Calculated properties

crystal  space group  functional  result
HfCu2Ga2  P4/nmm, no. 129  DFT (r2SCAN)  Cu–Ga nearest-neighbor distance 2.26 Å; Hf–Ga nearest-neighbor distance 2.93 Å
Ca2BN2  I4/mmm  DFT (r2SCAN)  shear modulus μ 13.7 GPa; E-modulus 38.3 GPa; Poisson coefficient 0.40; mass per unit volume 2.18 g/cm3; bulk modulus of elasticity 61.0 GPa; AU 25
Mg2AuIn8  P4/mmm, no. 123  DFT (r2SCAN)  interband contribution to ε2 at 0.5 eV 179; interband contribution to ε2 at 0.75 eV 103; interband contribution to ε2 at 1 eV 58; interband contribution to ε2 at 1.25 eV 50; interband contribution to ε2 at 1.5 eV 40; interband contribution to ε2 at 2 eV 17
CsAg2SbCl6  R3, no. 146  r2SCAN+rVV10  valence-band separation Ev1 − Ev2 0.00 eV